Calculated properties

GGA-PBEsol predicts that Cd on the Ga site (Cd_Ga) in yttrium scandium gallium nitride Y2ScGaN4 in R3m (substituted fraction x = 1/4) has a calculated largest spacing between adjacent energy levels near the Fermi level of 0.644 eV and a calculated E_gap (HOMO-LUMO) of 0.000 eV.

GGA-PBE gives the (010) surface of TaVH in Fdd2 (9.1 Å film) an electronic DOS in a window of about ±0.2 eV centered on the Fermi energy of 0.687 states/eV per atom.

GGA-PBEsol predicts that GeSi2N4 in Fd-3m has an atomic volume of 8.8 Å3/atom.

GFN1-xTB (tight binding) predicts that GeCSi6 in Pm has an electronic DOS in a window of about ±0.4 eV centered on the Fermi energy of 0.126 states/eV per atom and a ΔE_mix vs. P2/m GeSi3 and P2/m CSi3 of 13.90 meV atom⁻¹.

GGA-PBEsol predicts that Ti4Ge2Ni3Si3 in C2 has a mean Si–neighbor distance (10 nearest neighbors) of 2.636 angstrom and a mean Ni–neighbor distance (10 nearest neighbors) of 2.611 angstrom.

GGA-PBEsol gives a (0 0 1)-oriented surface of nickel tin antimonide Ni3Sn2Sb2 in C2/m (thickness t = 15.1 Å) a WF of 4.22 eV.

GGA-PBE predicts that Al5Sb3PAs in P1 has an atomic volume of 26.7 Å3/atom.

LDA predicts that a (0 1 0)-oriented surface of indium aluminum nitride InAl3N4 in Cm (thickness t = 4.8 Å) has an ionization potential of 5.51 eV.